We ran r²SCAN with HSE06 band edges on Cr on C's site in 4H-SiC (P63mc) (on the 2a site with 4 Si neighbours at a mean 1.89 Å, with the pure elements as reservoirs) (remark: not checked against measurements) and found that its energy of defect formation with the Fermi level at the gap centre is 6.32 eV and its preferred defect charge q with the electron chemical potential at mid-gap is 1 e.

We ran transition-state theory on optB88-vdW//r²SCAN+rVV10 on the reaction O-H* + AlMe3 → O-AlMe2* + CH4 (AlMe3 = trimethylaluminium) on methylated amorphous SiO2 (a model of SiOCH), with 2.8 Si-CH3 and 1.4 OH per nm² (1.45 nm² cell, gas at 10 Pa) (remark: r2SCAN+rVV10 missed its lab check on sticking probabilities; one patch of a glass that a learned potential made; the slab may have a lower form) and found that its log10 of the net rate per site in s⁻¹ at 150 °C, ignoring competing reactions is 4.5, its log10 of the net rate per site in s⁻¹ at 250 °C, ignoring competing reactions is 4.4, its log10 of the net rate per site in s⁻¹ at 350 °C, ignoring competing reactions is 4.1 and its log10 of the net rate per site in s⁻¹ at 450 °C, ignoring competing reactions is 3.6.

We ran rev-vdW-DF2 on a single Mo_Sc defect 2.6 Å beneath the Sc-terminated ScSi(010) surface (axes c < a < b) (remark: this method missed its lab check on pure metals; run without spin, though it may be magnetic; reference state: run without spin, though it may be magnetic) and found that its solute segregation energy (zero at the corresponding site 4.8 Å deep, negative where this site is more stable) is 0.16 eV.

When charge-compensated V-doped polar orthorhombic ZrO2 (Pca2_1) with V on 12.5% and vacancies on 3.12% of the cation sites (stress-free, one quasi-random Zr27V4O64 cell, uniform polarization reversal with oxygen crossing the cation planes, through Pbcm) is calculated with r²SCAN+rVV10 (remark: this method missed its lab check; real films switch at far lower fields), the Ec,int from the path's maximum slope, forward direction is 19.8 MV/cm and the intrinsic switching field from the maximum slope of the energy path, backward is 27.2 MV/cm.

We ran ωB97X-D3(BJ) on the gas-phase oxidative addition of Si2H6 to RhCl(CO) to form Rh(SiH3)2Cl(CO) and found that its d(Si–Si) of the cleaved bond in the product is 3.06 angstrom, its product Mayer bond order (MBO) for the broken Si–Si bond is 0.10, its length of the newly formed Rh–Si bond in the product is 2.29 angstrom and its charge on the rhodium centre in the product by Hirshfeld partitioning is 0.23 e.

When Fe (Im-3m, No. 229) (in tension along [100], other stresses relaxed) is calculated with GGA-PBEsol (remark: functionals differ widely for this metal), the Cauchy stress at 15% tensile strain is 16.1 GPa, the Cauchy stress at 16.2% tensile strain is 16.6 GPa, the Cauchy stress at 17.5% tensile strain is 16.8 GPa, the Cauchy stress at 18.6% tensile strain is 16.9 GPa, the Cauchy stress at 20% tensile strain is 16.7 GPa and the Cauchy stress at 22.5% tensile strain is 15.5 GPa.

We ran unimolecular rate theory on CCSD(T)//PBE0-D3(BJ) on gaseous Ni(acac)2 (10 Pa in 100 Pa of N2, acac: acetylacetonate) (remark: the same calculation in ωB97M-V missed its lab check on main-group rates; the fastest channel needs a change of spin, so may be far slower; a ground state's spin is unsure) and found that its decadic logarithm of the maximum total rate coefficient for single-step unimolecular decomposition in s⁻¹ at 100 °C is -19.5, its decadic logarithm of the maximum total rate coefficient for single-step unimolecular decomposition in s⁻¹ at 200 °C is -10.5, its decadic logarithm of the maximum total rate coefficient for single-step unimolecular decomposition in s⁻¹ at 300 °C is -4.7, its decadic logarithm of the maximum total rate coefficient for single-step unimolecular decomposition in s⁻¹ at 400 °C is -0.6 and its minimum possible temperature for the overall single-step unimolecular decomposition rate to reach 0.01 s⁻¹ is 365 °C.

We ran ωB97M-V//ωB97X-D3(BJ) on gaseous YH(NH2) (name: amidohydridoyttrium) (remark: not checked against measurements) and found that its EA (adiabatic) is 0.76 eV.

We ran harmonic transition-state theory on rev-vdW-DF2 on the loss of one H atom from adsorbed CH3OH to the Mo(110) surface, leaving CH3O* and H*, at a CH2CHCH2 precoverage of 2.7 per nm² (1.12 nm² cell) (remark: this method missed its lab check on clean surfaces' barriers) and found that its decadic logarithm of the forward rate coefficient in s⁻¹ at 200 °C is 11.9, its decadic logarithm of the forward rate coefficient in s⁻¹ at 300 °C is 12.1, its decadic logarithm of the forward rate coefficient in s⁻¹ at 400 °C is 12.3 and its log10 of the site-normalized backward rate constant in s⁻¹ at unit coverages, 300 °C is -1.9.

We ran LDA on r²SCAN+rVV10 geometries on a free-standing (111) film of 5 cation layers cut from polar orthorhombic (Pca21) ZrO2 (polar axis c, at -1.5% biaxial strain, bare) (remark: not checked against measurements; includes the effect of the field from its faces' net charge) and found that its (E_slab − N·E_bulk)/(2A), with E_bulk at the same strain as the slab is 1.503 J/m2 and its E_rel (ref. bulk m-phase, P21/c, at zero strain) is 451.0 meV per cation.

We ran ωB97M-V/C-PCM//B3LYP-D4 with no outer waters on the complex formation equilibrium NH3 + [Pt(NH3)3(H2O)]²⁺ ⇌ [Pt(NH3)4]²⁺ + H2O in aqueous medium (remark: the same calculation in ωB97M-V/SMD missed its lab check) and found that its log10 K_assoc at T = 25 °C is 11.9.

When a nitrogen antisite on the aluminum site in wurtzite AlN (charge -2, spin 1, about Cs symmetry, nucleus: N with 1 N at 1.33 Å and 3 Al at 1.92 to 1.93 Å, 1.33 Å from the atom with the most spin) is calculated with HSE, the integrated p spin density inside the atomic PAW sphere is 0.171 electrons.

We ran r²SCAN on an O vacancy near the o-Hf0.5Zr0.5O2(100)/a-SiO2 interface (0.3 Å into the orthorhombic Hf0.5Zr0.5O2 from interface 1) (remark: one site in one model; shallow levels aren't counted) and found that its most stable charge state for EF at the valence band maximum of orthorhombic Hf0.5Zr0.5O2 is 2 e and its stable charge state with the Fermi level at the CBM of orthorhombic Hf0.5Zr0.5O2 is -2 e.

We ran r²SCAN on a single Ir atom inserted into an organosilicate glass network (SiCOH) with a 2:3 ratio of methyl groups to Si atoms (charge +1, Fermi level at mid-gap, mean over cells' lowest sites) (remark: not checked against measurements; the glass is a bond-switching model) and found that its solution energy relative to bulk Ir is 4.38 eV and its E_sol (ref. free Ir atom) is -2.72 eV.

When the reaction Ti(NH)I* + H* → Ti(NH)* + HI* on N/Ti-terminated TiN(100) is calculated with rev-vdW-DF2 (remark: this method missed its lab check; no saddle, and the path may rise further; the top lies below the separated reactants or products), the maximum energy along the proposed reaction path, relative to the separately adsorbed reactants is 2.28 eV.

When the ligand transfer F* + Al(CH3)3 → CH3* + AlF(CH3)2, which hands CH3 to a top Al atom (originally bonded to 2 O and 2 F) on (0001) surface of fluorinated α-Al2O3, 10.2 F atoms/nm² (1.37 nm² cell) is calculated with transition-state theory on ωB97M-V//r²SCAN+rVV10 (remark: r2SCAN+rVV10 missed its lab check on barriers; a higher saddle may lie on the way; the products lie above the transition state; the saddle may be that of another motion; the starting site has a lower form), the log10 k_ads→TS (s⁻¹) at 150 °C, adsorbed state as reactant is 11.3, the log10 k_ads→TS (s⁻¹) at 250 °C, adsorbed state as reactant is 11.6 and the log10 k_ads→TS (s⁻¹) at 350 °C, adsorbed state as reactant is 11.8.

When an isolated Fe⁰–I⁰ atom pair (lowest electronic state found, relative to the separate atoms) is calculated with scalar-relativistic MP2 (remark: not checked against measurements), the interaction energy ΔE_int at 0.5 Å is 2103.3 eV, the interaction energy ΔE_int at 0.6 Å is 1130.2 eV, the interaction energy ΔE_int at 0.7 Å is 660.0 eV, the interaction energy ΔE_int at 0.8 Å is 409.5 eV, the interaction energy ΔE_int at 0.9 Å is 261.6 eV and the interaction energy ΔE_int at 1 Å is 165.6 eV.

When S at the Σ5 (210)[001] symmetric tilt grain boundary in fcc Ir (substituting for Ir, 3.03 solute atoms per nm²) is calculated with PBEsol + SOC + Landauer transport (remark: the same calculation in r2SCAN missed its lab check on pure metals' clean boundaries; the solute changed the boundary's structure; may not be converged), the solute-induced increase in specific grain boundary resistance is 0.313 fΩ m², the AR is 0.809 fΩ m², the mean electron reflection probability is 61.3 % and the ballistic Landauer conductance per unit area is 0.7576 ×10¹⁵ S/m².

We ran LAK on r²SCAN geometries on an O atom (bonded to 1 In, 2 Ga and 1 Zn; 3.13 Å from the defect) at an O vacancy (charge +2; the missing O was bonded to 3 In; nearest metals In at 2.2 Å, In at 2.3 Å, In at 2.4 Å, Zn at 2.8 Å and Ga at 3.4 Å) in melt-quenched amorphous InGaZnO4 (quench rate 3 K/ps) (remark: such values missed their lab check; a learned potential made the glass; includes a lasting rearrangement of the glass) and found that its ¹⁷O quadrupole coupling constant (C_Q) is -1.86 MHz.

When H trapped at a vacancy in Hf (P63/mmc) is calculated with r²SCAN (remark: not checked against measurements), the log₁₀(N_vac/N_host) for a trapped H fraction of 0.5 at T = 100 °C is -7.1, the log₁₀(N_vac/N_host) for a trapped H fraction of 0.5 at T = 400 °C is -4.1 and the log₁₀(N_vac/N_host) for a trapped H fraction of 0.5 at T = 800 °C is -2.7.

We ran r²SCAN-D4//ωB97X-D3(BJ) on the gas-phase ion-pair formation e⁻ + ZrCl2(NEtMe) → ZrCl(NEtMe)⁺ (rearranged) + Cl⁻ + e⁻ (remark: not checked against measurements) and found that its 0 K thermochemical threshold energy is 7.66 eV.

When vapor-phase Os(OH)3 splitting into neutral Os(OH)2 and OH fragments is calculated with ωB97M-V//ωB97X-D3(BJ) (remark: not checked against measurements; includes a large, rough spin-orbit shift; a ground state's spin is unsure), the ΔE_diss(0 K) is 3.40 eV.

When NH adsorbed on Ni-terminated δ-Ni2Si(100) (axes b < a < c) (1.05 nm² cell) is calculated with rev-vdW-DF2 (remark: not checked against measurements), the mean reaction energy per adsorbate for forming the adlayer from NH3(g) and H2(g), at 1.0 nm⁻² is 0.09 eV, the mean reaction energy per adsorbate for forming the adlayer from NH3(g) and H2(g), at 3.8 nm⁻² is 0.18 eV, the mean reaction energy per adsorbate for forming the adlayer from NH3(g) and H2(g), at 5.7 nm⁻² is 0.20 eV and the mean reaction energy per adsorbate for forming the adlayer from NH3(g) and H2(g), at 7.6 nm⁻² is 0.27 eV.

When an N vacancy near the interface of Si4O5N2 on Si(001) (0.4 Å into the amorphous Si4O5N2 from interface 1, at a site bonded to 3 Si) is calculated with TASK (remark: one site in one model; the defect moves or rebonds away from this site; the same calculation in HSE06 missed its lab check), the defect level (+1/0) above EV of silicon is 0.60 eV.

When solid Rh(C8H12)(C9H7) (C8H12 has SMILES CC1=C(C)C(C)=C1C, C9H7 has SMILES c1cc[c-]2cccc2c1) (molecular crystal, space group P21, 2 formula units per primitive cell, hypothetical packing copied from the Co analogue) is calculated with rev-vdW-DF2 (remark: this method missed its lab check on differences between like compounds; probably too high, as the crystal has no thermal expansion or disorder), the ΔS_subl (T = 298 K, P = 1 bar) is 220 J/(mol K).

When the reaction SbH2(NCO)⁺(g) → SbH(NCO)⁺(g) + H(g) is calculated with ωB97M-V//ωB97X-D3(BJ) (remark: not checked against measurements), the fragmentation energy at 0 K is 1.53 eV.

We ran r²SCAN+rVV10 on the etch step (*Si)(*SiH)2SiH + HBr(g) → (*Si)(*SiH)2SiBr + H2(g) (HBr replacing H) on (110) surface of silicon with every outermost atom terminated by a single hydrogen atom (1.25 nm² cell) (remark: its k-points omit Γ, so the gap may be too wide) and found that its calculated band gap of the thin slab before the reaction step, including surface states is 2.07 eV, its calculated E_gap (thin slab, incl. surface states, TS) is 1.96 eV and its calculated HOMO–LUMO gap of the thin slab after the step (including surface states, any gaseous product removed) is 2.08 eV.

We ran RPBE//rev-vdW-DF2 on *SiH3OCH(CH3)2 → *CH3CH(CH3)O + *SiH3 on the Si-terminated (111) facet of C54-TiSi2 (remark: not checked against measurements) and found that its reaction energy at infinite separation of the adsorbed species is -0.05 eV.

When an O vacancy in the near-interface region of amorphous Al2O3 on (001)-oriented bixbyite In2O3 (1.9 Å into the amorphous Al2O3 from interface 2, at a site bonded to 3 Al) is calculated with HSE (remark: one site in one model; one charge is only metastable; a lower structure may be missing; this method missed its lab check; includes rebonding), the ΔQ (+2/0) is 10.5 amu^½ Å.

When the reaction NH3* + O* → NH2* + OH* on Si-terminated hexagonal MoSi2(10-11) is calculated with harmonic transition-state theory on optB88-vdW//rev-vdW-DF2 (remark: the same calculation in rev-vdW-DF2 missed its lab check on barriers; a lower minimum lies just before the saddle), the log10 of the site-normalized forward rate constant in s⁻¹ at unit coverages, 200 °C is 13.0, the log10 of the site-normalized forward rate constant in s⁻¹ at unit coverages, 300 °C is 13.1 and the log10 of the site-normalized forward rate constant in s⁻¹ at unit coverages, 400 °C is 13.1.

We ran r²SCAN+rVV10 on the reaction F* + H* → HF(g) (recombinative desorption) at the two atoms of one dimer (Si-F and Ge-H) on otherwise H-covered Si(001)-2×1 (2.36 nm² cell) and found that its zero-point correction to the activation barrier is -0.04 eV and its zero-point correction to the reaction energy (to the separated products) is -0.03 eV.

We ran HSE06 on r²SCAN geometries on an O atom (bonded to 3 In at 2.03 to 2.14 Å) in amorphous oxide of In and Ga in the atomic ratio 1:1 (defect-free, quenched sample 3) (remark: such values missed their lab check; a learned potential made the glass) and found that its ¹⁷O quadrupole coupling constant (C_Q) is 4.61 MHz.